Relaxed structures from a DFT study of these cases:
- dicarbonyl(methylcyclopentadienyl)(nitrosyl)molybdenum adsorbed on a full inhibitor layer of aniline (bound by aniline → C6H6N* + ½ H2; 2.7 per nm²) on bare W(110)
- the reaction Mo(MeCp)(CO)2(NO) → O* + C8H7MoNO2* (Mo(MeCp)(CO)2(NO) = dicarbonyl(methylcyclopentadienyl)(nitrosyl)molybdenum) at a full inhibitor layer of aniline (bound by aniline → C6H6N* + ½ H2; 2.7 per nm²) on bare W(110)
- dicarbonyl(methylcyclopentadienyl)(nitrosyl)molybdenum adsorbed on a full inhibitor layer of aniline (bound by aniline → C6H6N* + ½ H2; 2.7 per nm²), less one molecule per cell, on bare W(110)
- the reaction Mo(MeCp)(CO)2(NO) → O* + C8H7MoNO2* (Mo(MeCp)(CO)2(NO) = dicarbonyl(methylcyclopentadienyl)(nitrosyl)molybdenum) at a full inhibitor layer of aniline (bound by aniline → C6H6N* + ½ H2; 2.7 per nm²), less one molecule per cell, on bare W(110)

They can include metastable forms and reference structures, such as a clean host or a free molecule. Learned potentials proposed many of the starting structures, and made any amorphous part.

A slab (C32H31MoN5O3W84), relaxed in r2SCAN+rVV10 with the first 42 atoms held:
156
Lattice="12.9382 0 0 -5.9863 11.47 0 0 0 30" pbc="T T F"
W 3.862 0.273 6
W 11.586 0.819 6
W 6.373 1.365 6
W 1.159 1.912 6
W 8.883 2.458 6
W 3.669 3.004 6
W -1.545 3.55 6
W 6.179 4.096 6
W 0.965 4.643 6
W 8.69 5.189 6
W 3.476 5.735 6
W -1.738 6.281 6
W 5.986 6.827 6
W 0.772 7.374 6
W 8.497 7.92 6
W 3.283 8.466 6
W -1.931 9.012 6
W 5.793 9.558 6
W 0.579 10.104 6
W -4.635 10.651 6
W 3.09 11.197 6
W 0 0 8.235
W 7.724 0.546 8.235
W 2.51 1.092 8.235
W 10.235 1.639 8.235
W 5.021 2.185 8.235
W -0.193 2.731 8.235
W 7.531 3.277 8.235
W 2.317 3.823 8.235
W 10.042 4.37 8.235
W 4.828 4.916 8.235
W -0.386 5.462 8.235
W 7.338 6.008 8.235
W 2.124 6.554 8.235
W -3.09 7.101 8.235
W 4.635 7.647 8.235
W -0.579 8.193 8.235
W 7.145 8.739 8.235
W 1.931 9.285 8.235
W -3.283 9.832 8.235
W 4.441 10.378 8.235
W -0.772 10.924 8.235
W 3.871 0.274 10.443
W 0.76 7.403 10.432
W 3.288 8.452 10.444
W 0.591 10.108 10.43
W 3.114 11.17 10.42
W 11.591 0.84 10.459
W 6.352 1.363 10.465
W 1.153 1.916 10.526
W 8.888 2.463 10.482
W 3.638 3.013 10.479
W -1.55 3.553 10.453
W 6.199 4.075 10.462
W 0.963 4.647 10.495
W 8.695 5.183 10.482
W 3.461 5.744 10.485
W -1.754 6.29 10.48
W 5.996 6.818 10.463
W 8.493 7.919 10.495
W -1.936 9.022 10.485
W 5.808 9.553 10.516
W -4.628 10.653 10.504
W 7.852 0.532 12.592
W 10.258 1.713 12.604
W 4.845 4.863 12.635
W -0.388 5.517 12.557
W -0.606 8.244 12.627
W -3.286 9.803 12.643
W 4.407 10.414 12.58
W 2.627 1.07 12.694
W 5.031 2.156 12.657
W -0.178 2.769 12.687
W 7.508 3.276 12.721
W 9.989 4.367 12.678
W 7.301 5.992 12.655
W 2.07 6.568 12.656
W -3.032 7.109 12.729
W 4.625 7.629 12.716
W 7.1 8.735 12.704
W 1.927 9.241 12.672
W -0.687 10.931 12.694
W 12.785 0.009 12.82
W 2.277 3.905 12.855
N 6.267 2.127 14.376
N 2.681 5.569 14.409
N 0.993 3.144 14.465
N 9.948 5.696 14.473
C 6.61 0.726 14.553
C 4.057 5.985 14.582
C -5.105 10.401 14.632
C -3.759 11.074 14.575
C 0.996 1.745 14.694
C 0.093 9.78 14.715
C 2.463 10.526 14.685
C 8.027 0.46 14.755
C 2.273 1.063 14.81
C 5 4.908 14.822
C 5.825 7.69 14.816
C 1.521 9.442 14.845
C -0.385 11.162 14.827
C 6.416 5.261 14.853
H 9.037 5.473 14.86
C 6.847 6.629 14.873
C 4.412 7.364 14.879
C -0.243 1.093 14.999
H -0.604 6.874 14.982
H 7.879 9.375 15.005
H 3.486 10.342 15.035
H -0.593 9.029 15.117
H -2.969 10.545 15.114
C 6.661 11.152 15.058
H 6.02 2.603 15.245
H 0.582 3.7 15.213
H 8.626 1.18 15.306
H 11.849 1.692 15.317
H 7.084 4.533 15.307
H 2.151 5.481 15.273
H 6.078 8.617 15.318
H 4.64 4.05 15.383
H 7.759 6.859 15.416
H 3.719 8.01 15.403
H -1.242 11.4 15.445
H 2.987 1.472 15.521
C -2.044 5.36 15.468
H 1.785 8.593 15.469
H 5.823 10.654 15.528
C -0.824 6.026 15.625
H -2.922 8.566 15.873
H 9.658 3.784 16.245
C 10.597 4.318 16.365
C 0.06 5.664 16.643
H 0.969 6.242 16.781
C -2.891 8.451 16.949
C -1.453 3.951 17.361
H -0.721 8.681 17.415
C -0.238 4.622 17.511
H 7.913 8.063 17.494
O 4.879 1.036 17.805
C -3.992 8.155 17.799
C -1.725 8.477 17.761
O 0.566 0.64 17.927
H 11.235 3.133 18.028
C 4.131 0.197 18.06
N -4.528 11.385 18.153
H 0.452 4.34 18.297
Mo -3.157 10.248 18.513
C -3.501 7.994 19.121
C -2.081 8.183 19.099
H 8.853 7.737 19.992
H -0.239 8.587 20.121
C -1.143 7.991 20.245
H -0.844 6.941 20.307
C -3.081 10.867 20.379
H -1.604 8.263 21.194
O -3.041 11.171 21.489

A slab (C32H31MoN5O3W84), relaxed in r2SCAN+rVV10 with the first 42 atoms held:
156
Lattice="12.9382 0 0 -5.9863 11.47 0 0 0 30" pbc="T T F"
W 3.862 0.273 6
W 11.586 0.819 6
W 6.373 1.365 6
W 1.159 1.912 6
W 8.883 2.458 6
W 3.669 3.004 6
W -1.545 3.55 6
W 6.179 4.096 6
W 0.965 4.643 6
W 8.69 5.189 6
W 3.476 5.735 6
W -1.738 6.281 6
W 5.986 6.827 6
W 0.772 7.374 6
W 8.497 7.92 6
W 3.283 8.466 6
W -1.931 9.012 6
W 5.793 9.558 6
W 0.579 10.104 6
W -4.635 10.651 6
W 3.09 11.197 6
W 0 0 8.235
W 7.724 0.546 8.235
W 2.51 1.092 8.235
W 10.235 1.639 8.235
W 5.021 2.185 8.235
W -0.193 2.731 8.235
W 7.531 3.277 8.235
W 2.317 3.823 8.235
W 10.042 4.37 8.235
W 4.828 4.916 8.235
W -0.386 5.462 8.235
W 7.338 6.008 8.235
W 2.124 6.554 8.235
W -3.09 7.101 8.235
W 4.635 7.647 8.235
W -0.579 8.193 8.235
W 7.145 8.739 8.235
W 1.931 9.285 8.235
W -3.283 9.832 8.235
W 4.441 10.378 8.235
W -0.772 10.924 8.235
W 3.872 0.273 10.444
W 0.761 7.403 10.433
W 3.289 8.452 10.445
W 0.591 10.107 10.431
W 3.114 11.17 10.419
W 11.591 0.841 10.459
W 6.351 1.363 10.464
W 1.154 1.914 10.528
W 8.888 2.464 10.481
W 3.637 3.012 10.481
W -1.551 3.553 10.451
W 6.2 4.077 10.461
W 0.964 4.646 10.494
W 8.695 5.185 10.481
W 3.46 5.743 10.486
W -1.754 6.29 10.478
W 5.996 6.819 10.463
W 8.492 7.92 10.495
W -1.934 9.021 10.484
W 5.809 9.554 10.518
W -4.629 10.654 10.505
W 7.852 0.531 12.585
W 10.258 1.714 12.604
W 4.845 4.863 12.634
W -0.389 5.516 12.553
W -0.603 8.244 12.629
W -3.278 9.799 12.639
W 4.407 10.415 12.579
W 2.632 1.064 12.698
W 5.032 2.155 12.656
W -0.181 2.772 12.685
W 7.51 3.278 12.718
W 9.99 4.369 12.677
W 7.298 5.994 12.661
W 2.07 6.566 12.658
W -3.035 7.109 12.723
W 4.622 7.628 12.719
W 7.1 8.734 12.704
W 1.926 9.243 12.673
W -0.686 10.929 12.7
W 12.788 0.017 12.825
W 2.273 3.9 12.859
N 6.282 2.14 14.37
N 2.668 5.563 14.412
N 0.991 3.118 14.466
N 9.95 5.706 14.47
C 6.624 0.742 14.554
C 4.044 5.98 14.583
C -5.114 10.381 14.592
C -3.755 11.043 14.575
C 8.041 0.469 14.749
C 0.996 1.716 14.693
C 0.093 9.802 14.749
C 2.467 10.532 14.687
C 2.275 1.034 14.814
C 4.986 4.901 14.82
C 5.812 7.681 14.832
C 1.52 9.456 14.849
C -0.372 11.185 14.84
C 6.403 5.255 14.854
H 9.045 5.472 14.864
C 6.833 6.622 14.885
C 4.401 7.357 14.884
H 7.861 9.341 14.93
C -0.239 1.066 15.019
H -0.684 7.002 15.028
H 3.489 10.341 15.037
H -2.976 10.501 15.122
C 6.66 11.125 15.064
H 6.024 2.618 15.235
H 0.591 3.671 15.221
H -0.591 9.07 15.185
H 8.648 1.189 15.29
H 11.85 1.669 15.324
H 7.07 4.525 15.306
H 2.133 5.498 15.276
H 6.066 8.603 15.342
H 4.625 4.043 15.379
H 7.737 6.852 15.443
H 3.705 8.002 15.407
H -1.232 11.437 15.449
H 2.985 1.44 15.53
C -2.024 5.384 15.451
H 1.784 8.609 15.472
H 5.819 10.618 15.518
C -0.847 6.119 15.636
H -3.061 8.278 16.012
H 9.767 3.719 16.177
C 10.675 4.299 16.316
C 0.06 5.776 16.641
H 0.93 6.405 16.801
C -3.338 8.356 17.057
H -4.714 10.12 17.125
C -1.359 3.961 17.309
C -0.182 4.695 17.479
C -4.22 9.31 17.641
O 4.308 1.068 17.767
H -1.571 3.121 17.96
H -2.225 6.654 17.989
O 0.846 8.866 17.959
C -2.908 7.484 18.102
N -1.823 11.42 18.096
C -0.236 9.191 18.179
H 0.52 4.437 18.263
Mo -2.108 9.694 18.576
C -4.327 9.025 19.029
C -3.518 7.881 19.315
H -4.939 9.554 19.744
C -1.566 10.055 20.439
C -3.402 7.186 20.632
H 8.724 6.463 20.744
H -2.461 6.644 20.71
H -3.466 7.887 21.464
O -1.304 10.244 21.544

A slab (C24H24N4W84), relaxed in r2SCAN+rVV10 with the first 42 atoms held:
136
Lattice="12.9382 0 0 -5.9863 11.47 0 0 0 25" pbc="T T F"
W 3.862 0.273 6
W 11.586 0.819 6
W 6.373 1.365 6
W 1.159 1.912 6
W 8.883 2.458 6
W 3.669 3.004 6
W -1.545 3.55 6
W 6.179 4.096 6
W 0.965 4.643 6
W 8.69 5.189 6
W 3.476 5.735 6
W -1.738 6.281 6
W 5.986 6.827 6
W 0.772 7.374 6
W 8.497 7.92 6
W 3.283 8.466 6
W -1.931 9.012 6
W 5.793 9.558 6
W 0.579 10.104 6
W -4.635 10.651 6
W 3.09 11.197 6
W 0 0 8.235
W 7.724 0.546 8.235
W 2.51 1.092 8.235
W 10.235 1.639 8.235
W 5.021 2.185 8.235
W -0.193 2.731 8.235
W 7.531 3.277 8.235
W 2.317 3.823 8.235
W 10.042 4.37 8.235
W 4.828 4.916 8.235
W -0.386 5.462 8.235
W 7.338 6.008 8.235
W 2.124 6.554 8.235
W -3.09 7.101 8.235
W 4.635 7.647 8.235
W -0.579 8.193 8.235
W 7.145 8.739 8.235
W 1.931 9.285 8.235
W -3.283 9.832 8.235
W 4.441 10.378 8.235
W -0.772 10.924 8.235
W 3.871 0.272 10.445
W 0.76 7.403 10.433
W 3.288 8.452 10.444
W 0.59 10.108 10.432
W 3.114 11.17 10.419
W 11.592 0.84 10.462
W 6.351 1.363 10.464
W 1.153 1.915 10.527
W 8.888 2.463 10.48
W 3.637 3.013 10.481
W -1.551 3.552 10.452
W 6.2 4.077 10.459
W 0.963 4.646 10.494
W 8.695 5.185 10.479
W 3.461 5.743 10.485
W -1.754 6.291 10.479
W 5.996 6.819 10.462
W 8.493 7.92 10.494
W -1.934 9.022 10.486
W 5.809 9.555 10.519
W -4.628 10.653 10.507
W 7.851 0.531 12.586
W 10.259 1.714 12.604
W 4.847 4.866 12.634
W -0.388 5.517 12.555
W -0.602 8.245 12.63
W -3.283 9.8 12.644
W 4.406 10.415 12.579
W 2.63 1.066 12.7
W 5.032 2.158 12.653
W -0.179 2.771 12.686
W 7.512 3.278 12.713
W 9.99 4.367 12.674
W 7.3 5.995 12.656
W 2.07 6.567 12.656
W -3.036 7.108 12.722
W 4.621 7.629 12.714
W 7.098 8.734 12.705
W 1.924 9.243 12.671
W -0.688 10.933 12.704
W 12.788 0.013 12.831
W 2.275 3.902 12.858
N 6.289 2.151 14.363
N 2.671 5.564 14.411
C 6.627 0.751 14.549
N 0.994 3.124 14.463
N 9.951 5.7 14.462
C 4.046 5.984 14.582
C -5.105 10.383 14.627
C -3.752 11.049 14.585
C 8.043 0.474 14.747
C 1.001 1.722 14.69
C 2.463 10.534 14.677
C 2.281 1.041 14.816
C 4.994 4.911 14.818
C 6.41 5.268 14.848
C 5.811 7.693 14.821
C 1.51 9.461 14.849
C 0.083 9.814 14.755
C -0.375 11.201 14.844
H 9.045 5.467 14.856
C 6.837 6.637 14.875
C 4.401 7.363 14.879
C -0.235 1.072 15.017
H -0.71 7.028 15.042
H 7.879 9.352 14.986
H 3.486 10.34 15.025
H -2.97 10.503 15.121
C 6.668 11.132 15.075
H 6.045 2.638 15.226
H 0.594 3.676 15.22
H -0.603 9.087 15.194
H 8.652 1.188 15.294
H 11.855 1.676 15.32
H 7.08 4.541 15.3
H 2.132 5.506 15.274
H 6.062 8.618 15.324
H 4.636 4.051 15.378
C -2.022 5.387 15.448
H 7.743 6.87 15.428
H 3.704 8.01 15.396
H 2.988 1.452 15.532
H 1.773 8.615 15.476
H 5.826 10.63 15.533
H -1.227 11.46 15.464
C -0.858 6.137 15.64
H 9.794 3.697 16.155
C 10.693 4.289 16.299
C 0.058 5.792 16.636
H 0.924 6.427 16.797
C -1.331 3.948 17.282
C -0.163 4.694 17.456
H -1.527 3.095 17.921
H 0.543 4.436 18.235

A slab (C32H31MoN5O3W84), relaxed in r2SCAN+rVV10 with the first 42 atoms held:
156
Lattice="12.9382 0 0 -5.9863 11.47 0 0 0 30" pbc="T T F"
W 3.862 0.273 6
W 11.586 0.819 6
W 6.373 1.365 6
W 1.159 1.912 6
W 8.883 2.458 6
W 3.669 3.004 6
W -1.545 3.55 6
W 6.179 4.096 6
W 0.965 4.643 6
W 8.69 5.189 6
W 3.476 5.735 6
W -1.738 6.281 6
W 5.986 6.827 6
W 0.772 7.374 6
W 8.497 7.92 6
W 3.283 8.466 6
W -1.931 9.012 6
W 5.793 9.558 6
W 0.579 10.104 6
W -4.635 10.651 6
W 3.09 11.197 6
W 0 0 8.235
W 7.724 0.546 8.235
W 2.51 1.092 8.235
W 10.235 1.639 8.235
W 5.021 2.185 8.235
W -0.193 2.731 8.235
W 7.531 3.277 8.235
W 2.317 3.823 8.235
W 10.042 4.37 8.235
W 4.828 4.916 8.235
W -0.386 5.462 8.235
W 7.338 6.008 8.235
W 2.124 6.554 8.235
W -3.09 7.101 8.235
W 4.635 7.647 8.235
W -0.579 8.193 8.235
W 7.145 8.739 8.235
W 1.931 9.285 8.235
W -3.283 9.832 8.235
W 4.441 10.378 8.235
W -0.772 10.924 8.235
W 3.87 0.272 10.443
W 11.592 0.831 10.448
W 0.761 7.398 10.432
W 3.288 8.449 10.442
W 0.583 10.098 10.426
W 3.122 11.174 10.419
W 6.353 1.373 10.467
W 1.152 1.914 10.527
W 8.888 2.457 10.508
W 3.639 3.013 10.477
W -1.549 3.542 10.465
W 6.196 4.077 10.45
W 0.966 4.645 10.49
W 8.694 5.179 10.49
W 3.462 5.743 10.485
W -1.749 6.293 10.47
W 5.996 6.818 10.46
W 8.492 7.921 10.489
W -1.937 9.021 10.486
W 5.808 9.553 10.515
W -4.629 10.652 10.509
W 7.8 0.459 12.567
W 4.865 4.851 12.627
W -0.385 5.517 12.556
W 7.303 5.996 12.644
W -0.605 8.237 12.634
W -3.301 9.804 12.645
W 4.403 10.42 12.583
W 2.622 1.068 12.693
W 10.22 1.702 12.683
W 5.032 2.156 12.661
W -0.161 2.755 12.672
W 10.048 4.444 12.676
W 2.079 6.555 12.658
W -3.045 7.116 12.718
W 4.624 7.624 12.71
W 7.089 8.739 12.71
W 1.929 9.239 12.661
W -0.703 10.925 12.703
W 12.763 0.014 12.818
W 7.502 3.265 12.778
W 2.289 3.903 12.861
O 9.269 3.012 13.907
N 6.265 2.132 14.379
N 2.702 5.557 14.411
N 1.009 3.14 14.46
N -2.98 5.76 14.482
C 6.598 0.735 14.564
C 4.074 5.99 14.575
C -5.103 10.397 14.631
C -3.753 11.063 14.586
C 8.007 0.451 14.725
C 1.013 1.742 14.691
C 2.429 10.515 14.693
C 2.284 1.052 14.814
C 5.041 4.931 14.822
C 5.811 7.727 14.813
C 1.475 9.447 14.847
C 0.046 9.803 14.762
C 6.446 5.315 14.893
H 9.075 5.458 14.885
C 6.845 6.683 14.889
C 4.404 7.373 14.873
C -0.403 11.191 14.85
C -0.228 1.094 14.999
H 7.879 9.373 15.007
H -0.851 7.243 15.091
H 3.449 10.337 15.053
H -2.969 10.512 15.115
C 6.672 11.156 15.066
H 8.645 1.179 15.207
H 6.047 2.623 15.245
H 0.589 3.694 15.204
H -0.637 9.095 15.229
H 11.86 1.676 15.337
H 2.165 5.503 15.276
H 6.043 8.66 15.312
H 4.689 4.068 15.38
H 7.123 4.601 15.356
C -1.972 5.462 15.429
H 7.772 6.942 15.389
H 3.699 8.007 15.395
H 3.011 1.471 15.505
H 1.739 8.59 15.459
H 5.827 10.678 15.542
H -1.264 11.454 15.457
C -0.874 6.308 15.632
H 10.041 3.625 16.069
C -2.067 4.305 16.225
C 0.1 6.009 16.584
H 0.907 6.715 16.754
N 10.18 0.8 17.067
C -1.085 4.003 17.155
C 0.009 4.85 17.345
O 7.099 2.955 17.359
H -1.171 3.081 17.72
C 7.9 2.228 17.752
O 1.345 10.017 18.001
H 0.765 4.613 18.084
C 2.054 10.901 18.165
Mo 9.293 0.985 18.49
H 11.903 1.2 19.816
H 10.423 3.457 19.918
C 10.883 1.281 20.161
C 10.095 2.464 20.191
H 7.69 3.901 20.287
C 10.066 0.21 20.615
H 4.385 10.652 20.732
C 8.822 2.143 20.771
C 8.811 0.769 21.026
C 7.73 3.12 21.048
H 6.756 2.632 21.088
H 7.975 0.209 21.42
H 7.895 3.614 22.01

A slab (C26H25MoN4O3W84), relaxed in r2SCAN+rVV10 with the first 42 atoms held:
143
Lattice="12.9382 0 0 -5.9863 11.47 0 0 0 27.5" pbc="T T F"
W 3.862 0.273 6
W 11.586 0.819 6
W 6.373 1.365 6
W 1.159 1.912 6
W 8.883 2.458 6
W 3.669 3.004 6
W -1.545 3.55 6
W 6.179 4.096 6
W 0.965 4.643 6
W 8.69 5.189 6
W 3.476 5.735 6
W -1.738 6.281 6
W 5.986 6.827 6
W 0.772 7.374 6
W 8.497 7.92 6
W 3.283 8.466 6
W -1.931 9.012 6
W 5.793 9.558 6
W 0.579 10.104 6
W -4.635 10.651 6
W 3.09 11.197 6
W 0 0 8.235
W 7.724 0.546 8.235
W 2.51 1.092 8.235
W 10.235 1.639 8.235
W 5.021 2.185 8.235
W -0.193 2.731 8.235
W 7.531 3.277 8.235
W 2.317 3.823 8.235
W 10.042 4.37 8.235
W 4.828 4.916 8.235
W -0.386 5.462 8.235
W 7.338 6.008 8.235
W 2.124 6.554 8.235
W -3.09 7.101 8.235
W 4.635 7.647 8.235
W -0.579 8.193 8.235
W 7.145 8.739 8.235
W 1.931 9.285 8.235
W -3.283 9.832 8.235
W 4.441 10.378 8.235
W -0.772 10.924 8.235
W 3.875 0.272 10.434
W 3.286 8.453 10.437
W 0.591 10.102 10.427
W 3.112 11.168 10.423
W 11.59 0.839 10.455
W 6.361 1.362 10.465
W 1.153 1.921 10.527
W 8.889 2.457 10.479
W 3.646 3.006 10.477
W -1.534 3.59 10.485
W 6.209 4.079 10.468
W 0.966 4.642 10.505
W 8.699 5.19 10.482
W 3.465 5.737 10.478
W -1.758 6.298 10.455
W 5.995 6.817 10.466
W 0.747 7.37 10.463
W 8.482 7.914 10.486
W -1.934 9.015 10.474
W 5.803 9.554 10.51
W -4.63 10.656 10.492
W 7.845 0.519 12.6
W 10.255 1.695 12.598
W 10.013 4.377 12.625
W 4.85 4.854 12.632
W 2.104 6.562 12.622
W -0.608 8.249 12.595
W -3.292 9.841 12.603
W 4.404 10.416 12.581
W 2.64 1.057 12.699
W 5.035 2.15 12.651
W -0.19 2.751 12.667
W 7.522 3.261 12.716
W 7.331 6.005 12.708
W -3.123 7.143 12.708
W 4.623 7.621 12.713
W 7.079 8.748 12.683
W 1.928 9.238 12.668
W -0.686 10.932 12.694
W 12.809 0.021 12.814
W -0.441 5.541 12.781
W 2.303 3.875 12.854
N 6.263 2.12 14.378
N 1.022 3.054 14.423
N 2.602 5.555 14.399
C 6.591 0.715 14.559
C 1.029 1.656 14.643
C 3.972 5.966 14.594
C -5.085 10.33 14.595
C -3.727 10.989 14.58
O -0.259 5.473 14.72
C 0.045 9.774 14.734
C 2.424 10.5 14.731
C 8.003 0.435 14.77
C 2.306 0.979 14.811
C 4.908 4.878 14.809
C 6.324 5.214 14.828
C -0.409 11.16 14.839
C 6.776 6.572 14.886
C 4.357 7.332 14.893
O -3.16 7.444 14.884
C 5.767 7.64 14.856
H 7.891 9.29 14.939
C 1.471 9.43 14.85
C -0.208 1.014 14.996
H -0.637 9.026 15.149
H 3.44 10.305 15.092
H -2.958 10.433 15.124
C 6.691 11.079 15.058
H 6.021 2.604 15.244
H 0.519 3.58 15.159
H 7.007 4.476 15.236
H 1.999 5.574 15.221
H 8.61 1.157 15.306
H 11.894 1.633 15.297
H 4.538 4.01 15.348
H 7.684 6.762 15.442
H 3.657 8.005 15.369
H 1.719 8.559 15.447
H 6.039 8.563 15.354
H -1.272 11.414 15.444
H 2.995 1.397 15.541
H 5.846 10.573 15.505
C -2.889 6.509 15.619
N -0.813 4.764 15.71
H 8.249 3.355 16.475
Mo -2.246 5.231 16.813
H 10.597 2.12 16.857
C 8.969 3.602 17.241
C -1.487 6.96 17.341
C 10.207 2.928 17.456
H 7.07 5.632 17.55
O -1.072 8.021 17.552
C 8.803 4.582 18.262
C 7.601 5.441 18.483
C 10.836 3.517 18.568
H 7.874 6.401 18.921
H -1.14 3.249 18.976
C 9.978 4.553 19.048
H 6.902 4.952 19.168
H 10.177 5.191 19.897

A slab (C26H25MoN4O3W84), relaxed in r2SCAN+rVV10 with the first 42 atoms held:
143
Lattice="12.9382 0 0 -5.9863 11.47 0 0 0 27.5" pbc="T T F"
W 3.862 0.273 6
W 11.586 0.819 6
W 6.373 1.365 6
W 1.159 1.912 6
W 8.883 2.458 6
W 3.669 3.004 6
W -1.545 3.55 6
W 6.179 4.096 6
W 0.965 4.643 6
W 8.69 5.189 6
W 3.476 5.735 6
W -1.738 6.281 6
W 5.986 6.827 6
W 0.772 7.374 6
W 8.497 7.92 6
W 3.283 8.466 6
W -1.931 9.012 6
W 5.793 9.558 6
W 0.579 10.104 6
W -4.635 10.651 6
W 3.09 11.197 6
W 0 0 8.235
W 7.724 0.546 8.235
W 2.51 1.092 8.235
W 10.235 1.639 8.235
W 5.021 2.185 8.235
W -0.193 2.731 8.235
W 7.531 3.277 8.235
W 2.317 3.823 8.235
W 10.042 4.37 8.235
W 4.828 4.916 8.235
W -0.386 5.462 8.235
W 7.338 6.008 8.235
W 2.124 6.554 8.235
W -3.09 7.101 8.235
W 4.635 7.647 8.235
W -0.579 8.193 8.235
W 7.145 8.739 8.235
W 1.931 9.285 8.235
W -3.283 9.832 8.235
W 4.441 10.378 8.235
W -0.772 10.924 8.235
W 3.872 0.267 10.444
W 11.592 0.833 10.449
W 0.761 7.389 10.421
W 3.278 8.453 10.439
W 3.114 11.171 10.413
W 6.356 1.365 10.459
W 1.159 1.912 10.513
W 8.897 2.479 10.495
W 3.652 3.01 10.476
W -1.54 3.557 10.462
W 6.209 4.081 10.465
W 0.981 4.635 10.464
W 8.704 5.205 10.483
W 3.466 5.741 10.475
W -1.748 6.285 10.5
W 5.992 6.815 10.45
W 8.49 7.924 10.491
W -1.936 9.013 10.514
W 5.8 9.55 10.501
W 0.576 10.095 10.451
W -4.629 10.66 10.506
W 7.845 0.535 12.581
W 10.291 1.658 12.593
W 4.859 4.87 12.643
W -0.383 5.459 12.602
W 2.043 6.58 12.632
W 4.394 10.413 12.578
W 2.631 1.063 12.703
W 5.027 2.167 12.653
W -0.125 2.742 12.659
W 7.503 3.28 12.699
W 7.298 6.006 12.676
W 4.601 7.627 12.697
W 7.043 8.737 12.653
W 1.908 9.256 12.672
W -3.26 9.857 12.689
W -0.69 10.952 12.719
W 2.298 3.917 12.809
W 10.039 4.367 12.833
W -3.16 7.076 12.763
W -0.62 8.249 12.752
W 6.802 11.456 12.793
C 9.921 3.112 14.346
N -1.927 7.892 14.28
N 6.267 2.192 14.359
N 1.05 3.173 14.428
N 2.649 5.595 14.365
O -3.239 8.462 14.37
C 6.606 0.796 14.536
C 4.013 6.028 14.544
C 2.493 10.621 14.595
C 8.023 0.539 14.71
C 1.044 1.794 14.691
C -5.071 10.452 14.676
C -3.731 11.126 14.651
C 2.302 1.112 14.835
C 4.95 4.951 14.811
C 6.353 5.313 14.84
C 5.77 7.733 14.797
C 1.565 9.544 14.845
C -0.213 1.15 14.928
C 6.786 6.675 14.866
C 4.363 7.405 14.86
C 0.146 9.892 14.857
H 3.529 10.465 14.934
C -0.357 11.243 14.884
H 0.49 3.753 15.047
Mo -1.451 6.12 15.009
H 7.896 9.429 15.049
C 6.691 11.208 15.039
H 11.871 1.739 15.24
H 6.06 2.691 15.223
H 2.111 5.5 15.218
H -2.96 10.604 15.213
H 8.614 1.238 15.278
H 7.042 4.597 15.264
C 9.723 5.393 15.313
H 6.026 8.674 15.271
H -0.5 9.148 15.291
O 9.99 2.481 15.363
H 4.587 4.106 15.389
H 7.693 6.899 15.411
H 3.665 8.053 15.373
H 4.755 0.024 15.474
H 3.044 1.557 15.49
H 1.888 8.74 15.49
H 5.838 10.728 15.5
O 8.86 5.038 16.037
H 1.221 7.277 16.159
C 0.337 6.783 16.519
H 0.958 4.638 16.558
C 0.174 5.376 16.651
C -0.843 7.395 16.998
H -1.048 8.453 17.035
H -1.076 2.971 17.241
C -1.109 5.115 17.197
C -1.739 6.383 17.388
H 10.272 3.676 17.53
C -1.6 3.805 17.707
H -2.736 6.527 17.774
H -1.424 3.751 18.785
